{"compound": "reaction Ir(MeCp)(cod)* → Ir(MeCp)* + cod* on Ir(111) precovered with 0.6 (MeCp) per nm²", "system": "1.61 nm² cell, cod: 1,5-cyclooctadiene", "method": "r2SCAN+rVV10//rev-vdW-DF2", "remark": "the same calculation in rev-vdW-DF2 missed its lab check on clean surfaces' barriers; DFT didn't follow the whole path; it binds differently on the clean surface; the clean surface's value is doubtful", "energy of the transition state less that on the clean surface, both relative to the gas [eV]": 0.36}
{"compound": "reaction Ni(dmap)2* → Ni(dmap)* + dmap* on Ni/Si-terminated NiSi(111) precovered with 3.9 CH3 per nm²", "system": "1.54 nm² cell, dmap: 1-dimethylamino-2-propoxide", "method": "rev-vdW-DF2", "remark": "this method missed its lab check on clean surfaces' barriers; the barrier may be far too high, as the path may not begin at the reactant's lowest pose; the saddle has no imaginary mode on a rigid slab; the layer rearranges into a higher form than its reference, and a lower one may exist; the clean surface was searched harder than the layer; DFT didn't follow the whole path", "energy of the transition state less that on the clean surface, both relative to the gas [eV]": 3.95}
{"compound": "HCOOH* dissociation to CHOH* and O* on the Rh(211) surface at a Cp precoverage of 1.7 nm⁻²", "system": "1.78 nm² cell", "method": "optB88-vdW//rev-vdW-DF2", "remark": "the same calculation in rev-vdW-DF2 missed its lab check on clean surfaces' barriers; the barrier may be too high, as the path starts above the reactants' lowest state; the search may have missed a lower arrangement of the layer; the clean surface's cell may differ in width", "energy of the transition state less that on the clean surface, both relative to the gas [eV]": 0.25}
{"compound": "the reaction Co(acac)3* → Co(CH3C(O)CHC(CH2)O)(acac)2* + H* on Co/Si-terminated CoSi(100) precovered with 1.3 acac per nm²", "system": "1.56 nm² cell, acac: acetylacetonate", "method": "RPBE//rev-vdW-DF2", "remark": "it binds differently on the clean surface", "energy of the transition state less that on the clean surface, both relative to the gas [eV]": 1.98}
{"compound": "reaction Ru(C2H5)Cp(CO)2* → Ru(cyclo[CCHCHCHCH])(C2H5)(CO)2* + H* on Ru(10-15) precovered with 8.9 O per nm²", "system": "1.69 nm² cell", "method": "r2SCAN+rVV10//rev-vdW-DF2", "remark": "the same calculation in rev-vdW-DF2 missed its lab check on clean surfaces' barriers; the layer has a lower arrangement that the search missed; the layer rearranges into a higher form than its reference, and a lower one may exist; the search may have missed a lower arrangement of the layer; it binds differently on the clean surface", "energy of the transition state less that on the clean surface, both relative to the gas [eV]": 2.26}
{"compound": "Mo(PF3)6* → Mo(PF3)5* + PF3* on Mo(110) precovered with 4.6 N atoms/nm²", "system": "1.75 nm² cell", "method": "RPBE//rev-vdW-DF2", "remark": "the layer rearranges into a higher form than its reference, and a lower one may exist; the search may have missed a lower arrangement of the layer; only an estimate, as no saddle converged; the clean surface's cell may differ in width; the clean surface's value is doubtful", "energy of the transition state less that on the clean surface, both relative to the gas [eV]": 0.64}
{"compound": "reaction Sc(Me-amd)Cp2* → Sc(CH3NC(CH3)NCH2)Cp2* + H* on Al/Sc-terminated Al3Sc(111) precovered with 2.0 (Cp) per nm²", "system": "2.03 nm² cell, Me-amd: N,N'-dimethylacetamidinate", "method": "RPBE//rev-vdW-DF2", "energy of the transition state less that on the clean surface, both relative to the gas [eV]": 0.44}
{"compound": "reaction CoCp(CO)2* → Co(CO)2* + (Cp)* on Si-terminated CoSi2(111) precovered with 8.1 H per nm²", "system": "1.49 nm² cell", "method": "RPBE//rev-vdW-DF2", "remark": "the layer has a lower arrangement that the search missed; DFT didn't follow the whole path; it binds differently on the clean surface; the clean surface's value is doubtful", "energy of the transition state less that on the clean surface, both relative to the gas [eV]": 0.04}